With DFT-r2SCAN, we obtain for ZrPdAuZn (F-43m) a states at the Fermi level of 0.58 per eV per atom.

Calculations on ZrTeSe (P3m1) with r2SCAN+rVV10 yield a states at the Fermi level of 0.063 per eV per atom.

With r2SCAN+rVV10, we obtain for SrLa4Te6 (Cmcm) a states at the Fermi level of 0.36 per eV per atom.

With DFT-r2SCAN, we obtain for NiPt5Ga2 (Pbam) a states at the Fermi level of 0.45 per eV per atom.

Calculations on V2MnRu5 (I4/mmm) with DFT-r2SCAN yield a states at the Fermi level of 1.16 per eV per atom.

Calculations on Mg2RhIn5 (Cmcm) with DFT-r2SCAN yield a states at the Fermi level of 0.35 per eV per atom.

With DFT-r2SCAN, we obtain for Pd2AlSn4 (R-3m) a states at the Fermi level of 0.36 per eV per atom.

Calculations on Ba5In2Ge (I4/mcm) with DFT-r2SCAN yield a states at the Fermi level of 0.49 per eV per atom.

Calculations on NiIr2Zn8 (Immm) with DFT-r2SCAN yield a states at the Fermi level of 0.29 per eV per atom.

Calculations on Rh3CuZn2 (Cmmm) with DFT-r2SCAN yield a states at the Fermi level of 1.03 per eV per atom.

With DFT-r2SCAN, we obtain for VFeNi6 (P4/mmm) a states at the Fermi level of 0.37 per eV per atom.

With r2SCAN+rVV10, we obtain for Pb2Bi2Te5 (P-3m1) a states at the Fermi level of 0.069 per eV per atom.

With DFT-r2SCAN, we obtain for Sc2Mg2Ni (I4/mmm) a states at the Fermi level of 0.46 per eV per atom.

Calculations on La8RhIr4 (R-3m) with DFT-r2SCAN yield a states at the Fermi level of 0.71 per eV per atom.

With DFT-r2SCAN, we obtain for LaY9In2 (P4/mmm) a states at the Fermi level of 0.78 per eV per atom.

With r2SCAN+rVV10, we obtain for La4SiBiTe2 (P2/m) a states at the Fermi level of 0.31 per eV per atom.

Calculations on V5Al2 (C2/m) with DFT-r2SCAN yield a states at the Fermi level of 0.58 per eV per atom.

With DFT-r2SCAN, we obtain for FeCuZn (Pbcm) a states at the Fermi level of 0.42 per eV per atom.

With DFT-r2SCAN, we obtain for YGa3 (P63/mmc) a states at the Fermi level of 0.25 per eV per atom.

Calculations on HfTi2Ni (P4/mmm) with DFT-r2SCAN yield a states at the Fermi level of 0.95 per eV per atom.

Calculations on W3GaAl3Ge2 (C2) with DFT-r2SCAN yield a states at the Fermi level of 0.26 per eV per atom.

With r2SCAN+U, we obtain for Ca2NiPtO6 (P21/c) a states at the Fermi level of 0.42 per eV per atom.

Calculations on NbW4Mo (C2/m) with DFT-r2SCAN yield a states at the Fermi level of 0.37 per eV per atom.

Calculations on ScPtSi2 (Cmcm) with DFT-r2SCAN yield a states at the Fermi level of 0.35 per eV per atom.

Calculations on Zr6Ru7Al16 (Fm-3m) with DFT-r2SCAN yield a states at the Fermi level of 0.53 per eV per atom.

Calculations on BaTi10S16 (P-1) with DFT-r2SCAN yield a states at the Fermi level of 0.38 per eV per atom.

With DFT-r2SCAN, we obtain for Ca2Au3ZnGa4 (P-4m2) a states at the Fermi level of 0.40 per eV per atom.

With DFT-r2SCAN, we obtain for CaCu2Zn4 (I4/mmm) a states at the Fermi level of 0.31 per eV per atom.

With DFT-r2SCAN, we obtain for MgZrAl2 (P4/mmm) a states at the Fermi level of 0.27 per eV per atom.

With DFT-r2SCAN, we obtain for Mg3In2Al (Cmmm) a states at the Fermi level of 0.36 per eV per atom.

Calculations on Ru6Ga5Al (Cmmm) with DFT-r2SCAN yield a states at the Fermi level of 0.86 per eV per atom.

Calculations on La2Rh4As3P (P-4m2) with DFT-r2SCAN yield a states at the Fermi level of 0.54 per eV per atom.